Computed values

A nearest-neighbor Nb(Hf)–S(O) pair in m-HfO₂ (net charge +1, at the O lattice position having 3 Hf atoms 2.04 to 2.14 Å away) was studied in r2SCAN (remark: such values missed their lab check), where its O 1s BE shift vs. the defect-free crystal in the initial-state approximation (single atom 2.2 Å from the defect centre, 3rd highest in value of 3 environments at this distance) equals 0.19 eV, its initial-state O 1s core-level binding energy shift relative to the pristine crystal for an atom 2.2 Å from the defect center (2nd highest value among 3 inequivalent site types at that distance) equals 0.43 eV, its initial-state O 1s ΔBE referenced to the defect-free host (1 atom, distance to defect center 2.2 Å, algebraic maximum over 3 nonequivalent sites at that distance) equals 0.95 eV, its initial-state O 1s core-level binding energy shift relative to the pristine crystal for an atom 2.3 Å from the defect center equals 0.35 eV, its initial-state O 1s core-level binding energy shift relative to the pristine crystal for an atom 2.9 Å from the defect center equals 0.76 eV and its initial-state O 1s core-level binding energy shift relative to the pristine crystal for an atom 3.1 Å from the defect center equals 0.72 eV.